Computed values

When Sc4TiIn3 in I4/mmm is calculated with r2SCAN meta-GGA, the bulk resistivity times mean free path along the axis where the product is largest is 71.1 ×10⁻¹⁶ Ω m².
When NaSrNb2O6F in I-4m2 is calculated with r2SCAN meta-GGA, the fluorine electric field gradient (V$_{zz}$) is 3.22 ×10²¹ V/m² and the EFG asymmetry (F) is 0.00.
We ran r2SCAN meta-GGA on Ti8In2Sb in C2/m and found that its electronic DOS at the Fermi energy is 0.50 per eV per atom.
When Ag$_2$IF·H$_2$O in P2$_1$ is calculated with r2SCAN+rVV10, the 4d-projected electron count per Ag site in the occupied bands is 9.9, the barycentre of the filled part of the Ag 4d band referenced to the valence band edge E$_v$ is -2.65 eV, the 2p-projected electron count per O site in the occupied bands is 5.1, the barycentre of the filled part of the O 2p band referenced to the valence band edge E$_v$ is -4.98 eV, the 1s-projected electron count per H site in the occupied bands is 0.3 and the barycentre of the filled part of the H 1s band referenced to the valence band edge E$_v$ is -7.97 eV.
We ran r2SCAN meta-GGA on Nb$_4$Zr in C2/m and found that its unscreened Drude plasma energy is 6.13 eV, its lowest of the three principal unscreened plasma energies is 5.93 eV, its lowest plasmon energy ħω_pl is 10.28 eV, its plasmonic quality factor −ε$_1$/ε$_2$ at 633 nm is 0.40, its solar absorptance at zero transmittance is 30 % and its luminous transmittance T$_{lum}$ for a 10 nm thin film is 26 %.
We ran HSE06 hybrid DFT on SrHgNpBr6 in P312 and found that its computed E$_g$ is 1.0 eV.
We ran r2SCAN meta-GGA on InAu$_2$Sb in R-3m and found that its average atomic basin volume of gold from Bader analysis is 25.1 Å^3, its average atomic basin volume of indium from Bader analysis is 19.0 Å^3 and its average atomic basin volume of antimony from Bader analysis is 22.5 Å^3.
We ran r2SCAN meta-GGA on Ba(ClO4)2·3H2O in P63/m and found that its effective mass of holes in the a–b plane is 28 mₑ and its hole effective mass along [001] is 3.7 mₑ.